First-principles data

According to GGA-PBEsol, a neutral vacancy on the nitrogen sublattice in cubic Ge3N4 in I-43d (28-atom simulation cell) has an average nearest-neighbor outward relaxation at the defect site of -0.099 Å and a largest displacement magnitude among host-lattice atoms of 0.127 Å.
At the GGA-PBE level, a neutral vacancy on the germanium sublattice (site 3 of 3) in rhombohedral ordered Ge0.3Si0.7 in R3m (30-atom simulation cell) shows an average nearest-neighbor outward relaxation at the defect site of -0.350 Å and a largest displacement magnitude among host-lattice atoms of 0.608 Å.
According to r²SCAN, a neutral zirconium-on-niobium antisite defect in rhombohedral ZrNbCN in R3m (28-atom simulation cell) has an average nearest-neighbor outward relaxation at the defect site of 0.024 Å and a largest displacement magnitude among host-lattice atoms of 0.038 Å.
According to r²SCAN, a neutral vacancy on the gallium sublattice (site 1 of 3) in rhombohedral InGa3AlP5 in R3m (40-atom simulation cell) has an average nearest-neighbor outward relaxation at the defect site of -0.034 Å and a largest displacement magnitude among host-lattice atoms of 0.079 Å.
According to GGA-PBE, a neutral vacancy on the boron sublattice in zincblende BP (54-atom simulation cell) has an average nearest-neighbor outward relaxation at the defect site of 0.016 Å and a largest displacement magnitude among host-lattice atoms of 0.016 Å.
According to GGA-PBE, a neutral vacancy on the gallium sublattice (site 5 of 5) in monoclinic Ga5Al2P2As5 in Cm (42-atom simulation cell) has an average nearest-neighbor outward relaxation at the defect site of -0.077 Å and a largest displacement magnitude among host-lattice atoms of 0.273 Å.
At the GGA-PBE level, a neutral vacancy on the cobalt sublattice in rhombohedral CoPd in R-3m (32-atom simulation cell) shows an average nearest-neighbor outward relaxation at the defect site of 0.018 Å and a largest displacement magnitude among host-lattice atoms of 0.090 Å.
According to GGA-PBE, a neutral Ti-on-Ge antisite in Ti2SiGe in C2/m (32-atom cell) has an average nearest-neighbor outward relaxation at the defect site of -0.049 Å and a largest displacement magnitude among host-lattice atoms of 0.296 Å.
According to rev-vdW-DF2, a neutral tellurium-on-molybdenum antisite defect in hexagonal ordered W0.5Mo0.5Te2 in P-6m2 (24-atom simulation cell) has an average nearest-neighbor outward relaxation at the defect site of 0.288 Å and a largest displacement magnitude among host-lattice atoms of 0.662 Å.
According to GGA-PBEsol, a neutral vacancy on the scandium sublattice in rhombohedral ordered Sc0.5In0.5N in R-3m (28-atom supercell under -2% (0001) biaxial strain ({111} of the parent cubic lattice)) has an average nearest-neighbor outward relaxation at the defect site of 0.161 Å and a largest displacement magnitude among host-lattice atoms of 0.162 Å.
According to GGA-PBE, a neutral vacancy on the oxygen sublattice (next to 5 Mg and 1 Zn) in monoclinic Mg5ZnO6 in C2/m (24-atom simulation cell) has an average nearest-neighbor outward relaxation at the defect site of -0.020 Å and a largest displacement magnitude among host-lattice atoms of 0.519 Å.
At the GGA-PBEsol level, a neutral Cd-on-Zn antisite in MgCd2ZnS4 in P3m1 (under +0.5% of biaxial strain in the (0001) plane, 32-atom cell) shows an average nearest-neighbor outward relaxation at the defect site of 0.138 Å and a largest displacement magnitude among host-lattice atoms of 0.155 Å.
At the PBE+D3(BJ) level, a neutral vacancy on the sulfur sublattice in trigonal TiMoSSe3 in P3m1 (24-atom simulation cell) shows an average nearest-neighbor outward relaxation at the defect site of -0.008 Å and a largest displacement magnitude among host-lattice atoms of 0.079 Å.
At the r2SCAN+rVV10 level, a neutral molybdenum-on-sulfur antisite defect (site 4 of 4) in orthorhombic Nb2WMoS8 in Pmm2 (24-atom simulation cell) shows an average nearest-neighbor outward relaxation at the defect site of -0.035 Å and a largest displacement magnitude among host-lattice atoms of 0.169 Å.
According to GGA-PBE, a neutral vacancy on the indium sublattice in ZB InAs (32-atom simulation cell) has an average nearest-neighbor outward relaxation at the defect site of -0.296 Å and a largest displacement magnitude among host-lattice atoms of 0.296 Å.
At the GGA-PBE level, a neutral silicon-on-cobalt antisite defect in CaF2-type CoSi2 (24-atom simulation cell) shows an average nearest-neighbor outward relaxation at the defect site of 0.142 Å and a largest displacement magnitude among host-lattice atoms of 0.142 Å.
According to GGA-PBEsol, a neutral tellurium-on-magnesium antisite defect in rhombohedral Mg3TeO6 in R-3 (40-atom simulation cell) has an average nearest-neighbor outward relaxation at the defect site of 0.215 Å and a largest displacement magnitude among host-lattice atoms of 0.437 Å.
At the GGA-PBEsol level, a neutral potassium-on-magnesium antisite defect in tetragonal RbKMg2F6 in P4/mmm (30-atom simulation cell) shows an average nearest-neighbor outward relaxation at the defect site of 0.247 Å and a largest displacement magnitude among host-lattice atoms of 0.297 Å.
According to r²SCAN, a neutral vacancy on the tin sublattice in spinel Zn2SnO4 (28-atom simulation cell) has an average nearest-neighbor outward relaxation at the defect site of 0.224 Å and a largest displacement magnitude among host-lattice atoms of 0.239 Å.
At the GGA-PBEsol level, a neutral vacancy on the lead sublattice in hexagonal PbSi2C3 in P6_3mc (36-atom simulation cell) shows an average nearest-neighbor outward relaxation at the defect site of -0.560 Å and a largest displacement magnitude among host-lattice atoms of 1.061 Å.
At the GGA-PBE level, a neutral As vacancy in SrMn2As2 in P-3m1 (under -1.6% of biaxial strain in the (0001) plane (on the ordered crystal's own axes), 30-atom cell) shows an average nearest-neighbor outward relaxation at the defect site of -0.132 Å and a largest displacement magnitude among host-lattice atoms of 0.368 Å.
According to r²SCAN, a neutral vacancy on the aluminum sublattice (next to 4 Al, 5 Ta and 3 Ti) in monoclinic TiTaAl2 in C2/m (36-atom simulation cell) has an average nearest-neighbor outward relaxation at the defect site of -0.015 Å and a largest displacement magnitude among host-lattice atoms of 0.067 Å.
At the GGA-PBEsol level, a neutral vacancy on the antimony sublattice (next to 2 Al and 2 Ga) in tetragonal Ga2Al2PSb3 in P-4m2 (32-atom simulation cell) shows an average nearest-neighbor outward relaxation at the defect site of -0.315 Å and a largest displacement magnitude among host-lattice atoms of 0.531 Å.
According to r²SCAN, a neutral strontium-on-antimony antisite defect in hexagonal SrCuSb in P6_3/mmc (24-atom simulation cell) has an average nearest-neighbor outward relaxation at the defect site of 0.249 Å and a largest displacement magnitude among host-lattice atoms of 0.249 Å.
According to r²SCAN, a neutral vacancy on the magnesium sublattice (site 2 of 2) in triclinic Mg2GaAl3O8 in P1 (28-atom simulation cell) has an average nearest-neighbor outward relaxation at the defect site of 0.150 Å and a largest displacement magnitude among host-lattice atoms of 0.188 Å.
At the GGA-PBE level, a neutral vacancy on the sulfur sublattice (site 3 of 5) in triclinic Cd4Hg2S5Te in P1 (24-atom simulation cell) shows an average nearest-neighbor outward relaxation at the defect site of -0.118 Å and a largest displacement magnitude among host-lattice atoms of 1.641 Å.
According to GGA-PBEsol, a neutral vacancy on the gold sublattice in trigonal Pd3AuSn2 in P-3m1 (36-atom simulation cell) has an average nearest-neighbor outward relaxation at the defect site of -0.026 Å and a largest displacement magnitude among host-lattice atoms of 0.270 Å.
At the r²SCAN level, a neutral vacancy on the hafnium sublattice in monoclinic ordered Hf0.4Zr0.6N in C2/m (30-atom simulation cell) shows an average nearest-neighbor outward relaxation at the defect site of 0.131 Å and a largest displacement magnitude among host-lattice atoms of 0.144 Å.
At the r2SCAN+rVV10 level, a neutral S-on-Mo antisite (site 4 of 4) in Mo4SSeTe6 in P3m1 (36-atom cell) shows an average nearest-neighbor outward relaxation at the defect site of 0.151 Å and a largest displacement magnitude among host-lattice atoms of 0.336 Å.
At the GGA-PBE level, a neutral vacancy on the nitrogen sublattice (next to 2 Sc and 4 Ti) in orthorhombic ScTiN2 in Pmmn (32-atom simulation cell) shows an average nearest-neighbor outward relaxation at the defect site of 0.101 Å and a largest displacement magnitude among host-lattice atoms of 0.145 Å.
At the GGA-PBEsol level, a neutral copper-on-tungsten antisite defect (6-fold site) in monoclinic CuGaW2O8 in P2 (24-atom simulation cell) shows an average nearest-neighbor outward relaxation at the defect site of 0.080 Å and a largest displacement magnitude among host-lattice atoms of 0.153 Å.
At the r²SCAN level, a neutral silicon-on-germanium antisite defect in tetragonal ordered Ge0.1Si0.9 in I-4 (40-atom simulation cell) shows an average nearest-neighbor outward relaxation at the defect site of -0.036 Å and a largest displacement magnitude among host-lattice atoms of 0.036 Å.